Formula	Symmetry	Case	Method	Remark	Result
ordered ZnGe0.25Si0.75N2	P-4, no. 81	+0.8% isotropic strain within the (110) plane	LDA	doubtful	hole mass (harmonic mean over directions) 1.416 m_e
MnCoPtNi intermetallic	Pmm2, no. 25	(100) plane strained biaxially by +1%, remaining dimensions unchanged	PBEsol	-	computed band gap 0.0 eV